Simulation summary

the Y-Ni-Ga-Al compound YNi4Ga2Al [R-3m, no. 166] was studied in SevenNet-0 (machine-learned potential), where its elastic tensor component C44 equals 25.47 GPa, its Poisson's ratio (Voigt–Reuss–Hill average) equals 0.393, its longitudinal sound velocity vl (polycrystalline) equals 4.628 km s⁻¹, its transverse acoustic velocity vT in polycrystalline form equals 1.943 km s⁻¹ and its Debye characteristic temperature from elastic data equals 267.9 K.

Within PBEsol+SOC, the Pd-Cu-Ga compound Pd2CuGa [P4/mmm, no. 123] ((001)-plane biaxial strain: -1.6%) is found to have an electronic density of states near the Fermi level (within about 0.2 eV) of 0.192 states/eV per atom.

K2MoOCl5 [I4mm, no. 107] (under uniaxial strain of -3% in the [100] direction, other dimensions fixed) was studied in SevenNet-l3i5+D3(BJ) (machine-learned potential), where its energy difference ΔE with respect to the unstrained lattice equals 2.314 meV atom⁻¹ and its longitudinal stress in uniaxial tension (+) or compression (−) equals -1.023 GPa.

Ag2InGaS4 (silver indium gallium sulfide) [I-42m, no. 121] was studied in PBE0, where its E_onset (α = 10 μm⁻¹) equals 3.523 eV, its reflectance at 589 nm equals 19.02 %, its refractive index at 589 nm equals 2.546, its Im(ñ) at 589 nm equals 0.034, its refractive index at 193 nm equals 2.768 and its Im(ñ) at 193 nm equals 1.421.

Within DFT-PBEsol, Mg2Zn3SSe4 [R3m] (-3% biaxial strain in the (10-10) plane) is found to have a harmonic average of the effective mass of holes over crystal directions of 0.361 mₑ, an energy difference ΔE with respect to the unstrained lattice of 13.53 meV atom⁻¹ and a mean in-plane stress σ∥ (positive = tensile) of -3.065 GPa.

Within DFT-r2SCAN, ordered Ge2.5Si2.5C [Cm, no. 8] (ε_[010] = +2.4%, uniaxial) is found to have a maximum first-shell bond length around silicon of 2.472 Å and a strain averaged over the two transverse directions of -0.467 %.

LuGaB2O6 [R-3, no. 148] ((0001)-plane biaxial strain: +3%) was studied in MVS, where its harmonic average of the effective mass of holes over crystal directions equals 2.176 mₑ.

Sn2Ge7Si [Cm] was studied in PET-OMAD-S (machine-learned potential), where its heat of formation equals 0.04 eV/atom.

Within DFT-r2SCAN, In2GaBN4 [R3m, no. 160] is found to have a volume per atom of 12.2 Å³/atom.

CaSe2 (calcium selenide) [C2/c, no. 15] was studied in DFT-HSE06, where its calculated smallest direct gap equals 1.195 eV.

Within r2SCAN+D3(BJ), Ge4H11NO2Te [Pmn21, no. 31] is found to have a calculated smallest direct gap of 2.974 eV.

CsCl-type PdAl (ε_[111] = -1%, uniaxial) was studied in EAM (force field), where its energy difference ΔE with respect to the unstrained lattice equals 0.560 meV atom⁻¹ and its longitudinal stress in uniaxial tension (+) or compression (−) equals -1.124 GPa.

Within DFT-r2SCAN, Hf3NiO (hafnium nickel oxide) [Cmcm, no. 63] is found to have an a-axis length of 3.297 Å, a b-axis lattice constant of 10.81 Å, a unit-cell edge length c of 8.650 Å, a density of 13.14 g/cm^3 and a mean NN distance of 2.341 Å.

PtAgF6 (platinum silver fluoride) [R-3, no. 148] was studied in PET-MAD-S 1.6 (machine-learned potential), where its elastic tensor component C44 equals 1.35 GPa and its Poisson's ratio (Voigt–Reuss–Hill average) equals 0.438.

the Ti-Co-Al compound Ti2CoAl5 [P4/mmm, no. 123] (pressure: 4.5 GPa) was studied in DFT (LDA), where its electronic density of states near the Fermi level (within about 0.2 eV) equals 0.672 states/eV per atom.

Within AM05, MgLa2CoCd [P4/mmm] is found to have a volume per atom of 26.2 Å³/atom.

Within DFT-r2SCAN, the Ni-In compound Ni5In2 [Cccm, no. 66] is found to have an electronic density of states near the Fermi level (within about 0.4 eV) of 0.947 states/eV per atom.

Within DFT-r2SCAN, ordered Si0.5Ge0.5 [P63mc, no. 186] is found to have a volume per atom of 21.3 Å³/atom.

Within DFT-HSE06, Nb3SnS5Se3 [P3m1, no. 156] (pressure: 2 GPa) is found to have an electronic density of states near the Fermi level (within about 0.4 eV) of 0.379 states/eV per atom.

Within PET-OMat-S (machine-learned potential), AuCoS2 (gold cobalt sulfide) [P2/c, no. 13] is found to have a bulk modulus of 107 GPa.

Within N12, TaGa2O4 (tantalum gallium oxide) [Imma, no. 74] is found to have an electronic density of states near the Fermi level (within about 0.4 eV) of 0.210 states/eV per atom.

the Fe-Au-Ag compound FeAu5Ag2 [I4/mmm, no. 139] was studied in DFT-PBEsol, where its magnetization M equals 0.41 μB per atom.

NaPbTiBiO6 [F-43m, no. 216] was studied in MACE-MPA-0 (machine-learned potential) (remark: without LO-TO splitting), where its top zone-centre optical mode equals 743 cm^-1.

Within DFT-PBEsol, the Pt-Cd-Al compound Pt4Cd3Al [I4/mmm, no. 139] is found to have a heat of formation of -0.49 eV/atom.